Task: estimate the r2SCAN+rVV10 result for KNaCa3Co8Ge8 (space group I4mm).
Answer: volume 17 Å3/atom

Q: What does r²SCAN give for Sn4V16O47Se (space group P1)?
A: The volume is 15 Å3/atom.

Q: What does r²SCAN give for Cu3Al4AsS6 (space group R3)?
A: The volume is 19 Å3/atom.

Q: What does r2SCAN+rVV10 give for Ca4Bi4WO13 (space group P4/m)?
A: The volume is 18 Å3/atom.